Computed values

Compound; Symmetry; Theory; Formation energy [eV/atom]
Cd3Mg3S4Se2; P3m1; hybrid DFT (HSE06); -1.11
HfSn5Se12; C2; DFT (r2SCAN); -0.52